Computed values

| formula | space group | case | method | d(Ge–C) of the most stretched bond at tensile strain ε = 0% [Å] | d(Ge–C) of the most stretched bond at tensile strain ε = 1% [Å] | d(Ge–C) of the most stretched bond at tensile strain ε = 2.5% [Å] | d(Ge–C) of the most stretched bond at tensile strain ε = 5% [Å] | d(Ge–C) of the most stretched bond at tensile strain ε = 7.5% [Å] | d(Ge–C) of the most stretched bond at tensile strain ε = 10% [Å] |
|---|---|---|---|---|---|---|---|---|---|
| Ge | Fd3̄m | periodically ordered alloy containing 1 C_Ge per 16 Ge lattice sites, electrically neutral F4̄3m cell of Ge₁₅C, tensile test along [111], fully relaxed apart from the imposed strain | r²SCAN | 2.169 | 2.189 | 2.220 | 2.280 | 2.384 | 2.620 |